## beta-Ga2O3 [C2/m], Ca on Ga's site next to Ge on Ga's site, charge +1, spin 1/2, on the Ga site with 4 O at a mean 1.84 Å and the Ga site with 6 O at a mean 2.00 Å, about C1 symmetry, nucleus: O with 3 Ga at 1.84 to 1.96 Å, 2.81 Å from the atom with the most spin
DD-PBE0 on HSE06 geometries results
isotropic ¹⁷O hyperfine coupling a: -11.6 MHz
axial ¹⁷O hyperfine coupling b (A∥ = a + 2b): -8.96 MHz
quadrupole coupling eQVzz/h of ¹⁷O: 4.40 MHz
net spin on the atom (in its Voronoi cell): 0.049 electrons

## HfB2 [P6/mmm], La migration by the vacancy mechanism, on Hf's site, paired with a vacancy of Hf
RPBE on r2SCAN geometries results
remark: not checked against measurements; may not be converged with the cell's size
solute-vacancy binding energy (positive if they attract): -0.07 eV

## polar o-ZrO2 with 6.25% of the cations replaced by Sn, (001) epitaxial film, 0% biaxial strain, alloy modeled by one Zr30Sn2O64 SQS
LDA results
remark: not checked against measurements
lattice constant a: 5.217 Å
lattice constant b: 5.014 Å
lattice constant c: 5.032 Å

## deprotonation of aqueous [Co(CH2N5)2(H2O)4] to give [Co(CH2N5)2(OH)(H2O)]⁻, 2 H2O and H⁺, ligand, in any protonation state: 5-aminotetrazolate
LC-ωPBE-D3(BJ)/SMD//B3LYP-D4 with no outer waters and a literature proton hydration energy results
remark: the same calculation in ωB97M-V/SMD missed its lab check; the method's mean absolute error on like measurements is 4.1 log units
pKa at 25 °C: 7.8

## α-cristobalite SiO2(101) terminated by 4.9 non-geminal single silanol groups per nm², reaction O-Ni(C5H5)* + H2O + H2O → O-Ni(OH)* + CpH + H2O (co-reactant's ligand exchange; following O-H* + NiCp2 → O-Ni(C5H5)* + CpH; the grafted Ni is bonded to one O of the surface), surface cell area 1.63 nm²
rev-vdW-DF2//r2SCAN+rVV10 results
remark: r2SCAN+rVV10 missed its lab check on barriers; a higher saddle may lie on the way; a spin crossing wasn't calculated; the path was followed in a higher electronic state
activation barrier (from the adsorbed state): 1.30 eV
transition-state energy (relative to the separated reactants): -0.18 eV
reverse barrier (from the adsorbed products): 0.64 eV
overall barrier (largest rise from any state to a later one, desorption included): 2.49 eV

## diffusion of the pair of substitutional Cl and a vacancy on Si sites along the coincidence interface of C54 TiSi2(001) with Si-terminated 3C-SiC(111), surface meshes matched 3:7, azimuthal rotation 10.7°, epitaxial strains in SiC of 1.6% and 1%, Miller indices for a < b < c
r2SCAN results
remark: this method missed its lab check; an idealized interface
migration barrier (along [110]): 2.88 eV
migration barrier (in the plane, perpendicular to [110]): 2.88 eV
migration barrier in the easiest direction minus the bulk's: 1.73 eV
migration barrier in the easiest direction minus the bulk's, plus the segregation energy: -1.28 eV

## C in place of one Ti atom 3.1 Å below the Si/Ti-terminated TiSi(210) surface, axes b < c < a, C relaxes off the site
RPBE on rescaled rev-vdW-DF2 geometries results
remark: the same calculation in rev-vdW-DF2 missed its lab check on pure metals
substitution energy (C taken from gaseous CH4 minus 2 H2, Ti returned to solid Ti): 5.57 eV
segregation energy (from the like site 5.1 Å deep, negative if this site is favored): -0.33 eV

## amorphous indium gallium zinc oxide with an atomic ratio of In:Ga:Zn = 1:2:1, O atom (bonded to 3 Ga and 1 Zn at 1.85 to 2.14 Å), pristine, quenched model 7
LAK on r2SCAN geometries results
remark: such values missed their lab check; a learned potential made the glass
quadrupole coupling C_Q of ¹⁷O: -2.21 MHz

## a-GaZnO (Ga:Zn = 1:1), Ga atom (with a share of the trapped electrons; neighbours O at 1.85, 1.96 and 2.06 Å; nearest metal Ga at 2.49 Å; 1.22 Å from the defect) at an O vacancy (charge 0; the missing O was bonded to 2 Ga and 2 Zn; nearest metals Ga at 1.2 Å, Ga at 1.6 Å, Zn at 2.4 Å, Zn at 2.4 Å and Zn at 3.4 Å)
HSE06 on r2SCAN geometries results
remark: such values missed their lab check; a learned potential made the glass; the sign means little, as η is near 1
quadrupole coupling C_Q of ⁷¹Ga: 24.7 MHz
field-gradient asymmetry η: 0.98

## bare θ-TaN(0001), ending in Ta, surface Ta atom (bonded to 3 N, and to 2 C and Mo of the adsorbate; level with the adsorbate-free surface's top heavy atom) beside reacted Mo(CO)6 (split into C5MoO5 (on Ta) and CO (on Ta)), coverage 1.12 per nm²
RPBE ΔSCF on r2SCAN+rVV10 geometries results
remark: its lab check passed, but had no case like this; the surface is metastable, as it has a lower form; its calibration, in a metal, may not carry over; other products may be lower
core-level Ta 4f7/2 binding energy (from the Fermi level, calibrated to one measured line): 23.05 eV

## bimolecular gas-phase exchange RhH(CO)4 + Zn(C2H5)2 → Rh(C2H5)(CO)4 + ZnH(C2H5)
ωB97X-D3(BJ) results
Rh-C distance (new bond in the first product): 2.14 Å
Rh-C Mayer bond order (new bond in the first product): 0.86
Hirshfeld charge on the Rh in the first product: 0.21 e
Zn-H distance (new bond in the second product): 1.54 Å
Zn-H Mayer bond order (new bond in the second product): 0.94
Hirshfeld charge on the Zn in the second product: 0.41 e

## 2H-WS2 [P63/mmc], Nb on W's site next to a vacancy of S, 2H polytype, at the measured lattice, charge -1, atom: Nb with 5 S at 2.42 to 2.44 Å and 2 W at 3.05 Å, part of the defect
PBEsol ΔSCF on r2SCAN geometries results
remark: such values missed their lab check, which had only other elements
core-level Nb 3d binding-energy shift (relative to Nb on W's site at charge -1): 0.04 eV

## Mo(PF3)6* → Mo(PF3)5* + PF3* on Mo(110) precovered with 4.6 N atoms/nm², 1.75 nm² surface supercell
r2SCAN+rVV10//rev-vdW-DF2 results
remark: the same calculation in rev-vdW-DF2 missed its lab check on clean surfaces' barriers; the layer rearranges into a higher form than its reference, and a lower one may exist; the search may have missed a lower arrangement of the layer; only an estimate, as no saddle converged
activation barrier from the adsorbed reactant: 2.00 eV
energy of the transition state relative to the gas-phase reactant: 1.22 eV

## HfC [Fm-3m], solute Ca atoms, rich limits from the elemental reference phases or the onset of spontaneous vacancy formation, neglecting secondary compound phases
RPBE on r2SCAN geometries results
remark: the same calculation in r2SCAN missed its lab check; this route is in doubt
equilibrium activation energy of diffusion by Hf vacancies, from its most stable site (Hf-rich): 10.78 eV
equilibrium activation energy of diffusion by Hf vacancies, from its most stable site (C-rich): 9.66 eV

## Si2N2O [Cmc21], F–P complex (F_O–P_Si), charge -1, spin 1/2, about C1 symmetry, nucleus: Si with 1 O at 1.64 Å and 3 N at 1.66 to 1.76 Å, 3.42 Å from the atom with the most spin, mean of 2 alike
PBEsol on HSE06 geometries results
remark: this charge is never the stable one; the isotropic part lacks core polarization
isotropic ²⁹Si hyperfine coupling a: -32.9 MHz
axial ²⁹Si hyperfine coupling b (A∥ = a + 2b): -2.91 MHz

## amorphous In-Ga oxide (In:Ga = 1:1), O atom (bonded to 2 In and 1 Ga; 2.77 Å from the defect) at an O vacancy holding one H (charge +1; as H on metal; the missing O was bonded to 1 In and 2 Ga; nearest metals Ga at 1.6 Å, In at 2.1 Å, Ga at 2.1 Å, In at 3.5 Å and Ga at 3.7 Å)
HSE06 on r2SCAN geometries results
remark: such values missed their lab check; a learned potential made the glass
quadrupole coupling C_Q of ¹⁷O: 5.90 MHz

## a-InGaO (In:Ga = 1:2), In atom (bonded to 5 O; 2.99 Å from the defect) at interstitial H (charge -1; as a hydroxyl; nearest metals Ga at 2.5 Å, Ga at 2.6 Å, In at 2.8 Å, In at 3.0 Å and In at 3.1 Å)
r2SCAN results
remark: not checked against measurements; a learned potential made the glass; metals trap two of the electrons, and in HSE06 such forms are almost never as stable as charge +1; includes a lasting rearrangement of the glass; without the cell's charged background, about 0.2 eV higher per unit of positive charge; with the core hole its sign may differ
initial-state In 1s binding-energy shift (relative to its element's mean in the defect-free film): -0.12 eV
initial-state In 1s binding-energy shift (relative to the same atom without the defect): 0.19 eV

## reaction Ti(CH3)Cl* → Ti(CH3)* + Cl* on Al-terminated Al3Ti(110) precovered with 5.7 Al(CH3) per nm², 1.4 nm² surface supercell
r2SCAN+rVV10//rev-vdW-DF2 results
remark: the same calculation in rev-vdW-DF2 missed its lab check on clean surfaces' barriers; an adsorbed state may be short-lived; the layer has a lower arrangement that the search missed; the barrier may be too high, as the path starts above the reactants' lowest state; the layer rearranges into a higher form than its reference, and a lower one may exist; the search may have missed a lower arrangement of the layer
reverse activation barrier from the separately adsorbed products: 0.62 eV

## reaction TiCpCl3* → TiCl3* + (Cp)* on Si-terminated C54-TiSi2(111) precovered with 3.3 (Cp) per nm², 1.82 nm² surface supercell
harmonic transition-state theory on optB88-vdW//rev-vdW-DF2 results
remark: the same calculation in rev-vdW-DF2 missed its lab check on clean surfaces' barriers; only an estimate, as no saddle converged; may be too fast, as any rise to the separated fragments isn't counted
log10 of the forward rate constant in s⁻¹ (200 °C): -12.0
log10 of the forward rate constant in s⁻¹ (300 °C): -7.5
log10 of the forward rate constant in s⁻¹ (400 °C): -4.3
log10 of the reaction probability per collision from the gas (300 °C, if the layer doesn't block it): -17.6

## aminated m-HfO2(001) (3.8 μ-NH2 nm⁻², 3.8 μ-OH nm⁻²), F atom (in C5HF6O2; bonded to C; one of 6 alike) of reacted hexafluoroacetylacetone (enol) (split into C5HF6O2 (on Hf) and H (on O)), 0.95 nm⁻² coverage
PBEsol ΔSCF on r2SCAN+rVV10 geometries results
remark: not checked against measurements; the surface is metastable, as it has a lower form; other products may be lower
core-level F 1s binding-energy shift (relative to F bonded to C in gaseous Hhfac, a mean over 6 such atoms): -1.79 eV

## heavily tin-doped AlSb (F-43m, 1.1×10²¹ dopant atoms/cm³ on 6.25% of the aluminum sites), periodic impurity array (q = 0), undoped r2SCAN+rVV10 latt. params., w/o SOC
r2SCAN results
remark: not checked against measurements; its carriers are neither clearly free nor bound
calculated mean energy of the impurity band in the gap (above the valence band edge): 1.41 eV
calculated bottom of the impurity band in the gap (above the valence band edge): 1.01 eV
calculated top of the impurity band in the gap (above the valence band edge): 1.55 eV
filling of the impurity band in the gap: 51 %
share on Sn of the impurity band in the gap: 21 %
share on Sn's neighbors of the impurity band in the gap: 47 %

## VN(001)/P4mm-PbTiO3(001)/VN(001) capacitor under short-circuit boundary conditions, 16 cation planes thick, ending in TiO2 below and PbO above, rock-salt VN strained to fit the film, abrupt single-domain model, at the bottom electrode
RPBE on r2SCAN+rVV10 geometries results
remark: the same calculation in r2SCAN+rVV10 missed its lab check; the electrode is strained by up to 5.3%; sensitive to spin; carriers spilled into the film in r2SCAN+rVV10, so barriers and fields reflect a pinned band edge, not the interface; electrons in the film probably pin an interface's barrier; sensitive to the k-mesh; includes any change in the interface's bonding
change in the electron barrier on polarization switching (pointing away from the electrode minus toward it): 0.28 eV

## wurtzite GaN, Ge–Li complex (Ge_Ga–Li_Ga), charge +1, spin 1, about C1 symmetry, nucleus: Ga with 4 N at 1.93 to 1.95 Å, 1.95 Å from the atom with the most spin
DD-PBE0 on HSE06 geometries results
remark: the isotropic part lacks core polarization
isotropic ⁶⁹Ga hyperfine coupling a: -48.2 MHz
axial ⁶⁹Ga hyperfine coupling b (A∥ = a + 2b): -0.76 MHz

## RuO2 [P42/mnm], Ar at a vacancy trap on the Ru sublattice, Ar at a site neighboring 6 O
PBEsol on rescaled r2SCAN geometries results
remark: not checked against measurements; run without spin, though r2SCAN would give the crystal moments; the small cell strains the interstitial, raising its energy
binding energy of interstitial Ar to the vacancy (positive if they attract, without zero-point energy): 4.82 eV
binding energy of interstitial Ar to the vacancy (positive if they attract, with zero-point energy from r2SCAN): 4.82 eV